Simulation summary

Calculations on the initial uptake of MoF6 with no inhibitor on bare TiC(100) versus amorphous Si3N4 with 4.3 NH2 and 4.3 NH per nm² (precursor at 10 Pa) with transition-state theory on rev-vdW-DF2//r2SCAN+rVV10 (no better than guessing on published processes) (remark: this method missed its lab check on sticking probabilities; first steps on ideal surfaces, not a film's selectivity; one patch of a glass that a learned potential made; the slab has a lower form; this approach missed its lab check on selectivity; uptake on TiC(100) may be too high) yield a base-10 logarithm of the TiC(100)-to-Si3N4 uptake rate ratio at 250 °C of 2.2, a base-10 logarithm of the TiC(100)-to-Si3N4 uptake rate ratio at 400 °C of 2.9 and a base-10 logarithm of the TiC(100)-to-Si3N4 uptake rate ratio at 550 °C of 3.3.